LAK on r2SCAN geometries predicts that an O atom (bonded to 1 In, 1 Ga and 1 Zn; to 2 In, 1 Ga and 1 Zn without the defect; 3.44 Å from the defect) at interstitial H (charge -1; as a hydroxyl; nearest metals Zn at 2.6 Å, Ga at 2.7 Å, In at 2.7 Å, Zn at 2.8 Å and Ga at 2.8 Å) in amorphous-phase InGaZnO4 (remark: such values missed their lab check; a learned potential made the glass; metals trap two of the electrons, and in HSE06 such forms are almost never as stable as charge +1) has a quadrupole coupling C_Q of ¹⁷O of 4.08 MHz.